Simulation summary

Task: estimate the hybrid DFT (HSE06) result for TiO₂ (space group Pbcn).
Answer: calculated band gap 3.70 eV
Measurements on TiO2 (anatase, I41/amd) find a band gap of 3.2 eV (bulk value).